Computed values

Task: estimate the DFT (PBEsol) result for Al-doped tetragonal (P42/nmc) Hf0.5Zr0.5O2 with Al on 12.5% of cation sites and compensating vacancies on 3.12% of O sites (εxx = εyy = +2% referred to the polar phase's (111) plane, this phase's own lowest-energy orientation, one SQS realization, Hf14Zr14Al4O62) (remark: not checked against measurements; the tetragonal cell is distorted, and is tetragonal only on average).
Answer: smallest pseudocubic lattice constant 5.051 angstrom, intermediate axis length of the pseudocubic unit cell 5.065 angstrom and length of the longest pseudocubic cell edge 5.201 angstrom

Q: What does DFT (PBEsol) give for vacancy-compensated Ca-doped ZrO2 (monoclinic, P21/c) with 3.12% Ca on cation sites and 1.56% vacancies on O sites (εxx = εyy = +2% referred to the polar phase's (111) plane, this phase's own lowest-energy orientation, one SQS realization, Zr31CaO63) (remark: not checked against measurements)?
A: The smallest pseudocubic lattice constant is 4.969 angstrom, the intermediate axis length of the pseudocubic unit cell is 5.130 angstrom and the length of the longest pseudocubic cell edge is 5.339 angstrom.